formula & symmetry & system & functional & result \\
\hline
orthorhombic CdTiN$_2$ & Pna2$_1$ & - & HSE & unit-cell edge length a 5.853 Å; unit-cell edge length b 6.906 Å; lattice parameter c 5.500 Å; ρ 5.626 g cm⁻³; average nearest-neighbor distance 1.998 Å; mean bond length at the Cd site for 4-fold coordination 2.279 Å \\
monoclinic BaAuSbSe$_3$ & P2$_1$/m & Mg substitutional on Sb (MgSb), 1 out of 4 & r²SCAN & unit-cell edge length a 8.721 Å; unit-cell edge length b 4.190 Å; lattice parameter c 10.96 Å; average of the 5 shortest interatomic distances from the doping site 2.799 Å; ΔV$_{atom}$/V$_{atom}$ 2.171 % \\
trigonal IrGe$_4$ & P3$_1$21 & Mn substitutional on Ge (MnGe) (site 1 of 3), 1 out of 24 & r²SCAN & unit-cell edge length a 6.217 Å; lattice parameter c 7.810 Å; average of the 9 shortest interatomic distances from the doping site 2.755 Å; ΔV$_{atom}$/V$_{atom}$ -0.248 % \\
Rb2ZrCl2I4 & C2/m & - & r²SCAN & unit-cell edge length a 13.07 Å; unit-cell edge length b 8.209 Å; lattice parameter c 6.590 Å; ρ 4.000 g cm⁻³; average nearest-neighbor distance 2.869 Å; conventional unit-cell parameter β 99.10 deg \\
monoclinic SrMg$_{11}$Pt & C2/m & Ca substitutional on Sr (CaSr), 1 out of 4 & r²SCAN & unit-cell edge length a 5.719 Å; unit-cell edge length b 14.35 Å; lattice parameter c 7.746 Å; average of the 20 shortest interatomic distances from the doping site 3.707 Å; ΔV$_{atom}$/V$_{atom}$ -0.594 % \\
tetragonal LaTi$_2$O$_6$ & I$\bar{4}$2m & Sr substitutional on La (SrLa), 1 out of 4 & r²SCAN & unit-cell edge length a 5.466 Å; lattice parameter c 7.731 Å; average of the 12 shortest interatomic distances from the doping site 2.796 Å; ΔV$_{atom}$/V$_{atom}$ 0.424 % \\
orthorhombic ScIn$_3$GaN$_5$ & Imm2 & - & r²SCAN & unit-cell edge length a 3.447 Å; unit-cell edge length b 3.450 Å; lattice parameter c 24.32 Å; ρ 6.077 g cm⁻³; average nearest-neighbor distance 2.095 Å; shortest nearest-neighbor distance 2.001 Å \\
monoclinic Pb$_6$SSe$_3$Te$_2$ & C2/m & - & HSE & unit-cell edge length a 7.662 Å; unit-cell edge length b 13.30 Å; lattice parameter c 7.663 Å \\
trigonal MgCd$_2$STe$_2$ & P3m1 & Hg substitutional on Cd (HgCd) (next to 3 S and 1 Te), 1 out of 8 & r²SCAN & unit-cell edge length a 4.457 Å; lattice parameter c 10.93 Å; average of the 4 shortest interatomic distances from the doping site 2.727 Å; ΔV$_{atom}$/V$_{atom}$ 0.234 % \\
hexagonal BaCu$_2$Al$_3$ & P6/mmm & Li substitutional on Cu (LiCu), 1 out of 12 & r²SCAN & unit-cell edge length a 5.652 Å; lattice parameter c 4.196 Å; average of the 6 shortest interatomic distances from the doping site 2.741 Å; ΔV$_{atom}$/V$_{atom}$ 0.907 % \\
monoclinic HPbSeBr & C2/m & Te substitutional on Br (TeBr), 1 out of 6 & r2SCAN+rVV10 & unit-cell edge length a 11.67 Å; unit-cell edge length b 4.295 Å; lattice parameter c 9.315 Å; average of the 3 shortest interatomic distances from the doping site 3.119 Å; ΔV$_{atom}$/V$_{atom}$ 1.363 % \\
tetragonal BaMg$_2$As$_2$ & I4/mmm & - & r²SCAN & unit-cell edge length a 4.332 Å; lattice parameter c 13.79 Å \\